Simulation summary

hexagonal Fr$_{6}$Se$_{2}$IBr (space group P$\bar{6}$m2) (+1% biaxial strain in the (0001) plane) was studied in r²SCAN, where its mean atomic volume equals 60.1 Å³/atom.

Zr2TiCu (space group P4/mmm) was studied in MS1, where its mean atomic volume equals 18.7 Å³/atom.